First-principles data

Compound; Case; Method; Remark; Integrated IR absorption intensity per cell, polarised along the surface normal [km/mol]
α-cristobalite SiO2(101) with 4.9 single silanols per nm²; band of the bend of OH bonded to Hf and Si (one mode per cell) at the reacting site after the step O-HfCl3* + MeOH → O-HfCl2(OMe)* + HCl (earlier: HfCl4 binds at O-H and loses Cl as HCl), 1.6 nm² cell; rev-vdW-DF2; "not checked against measurements; the product may have lower forms"; 150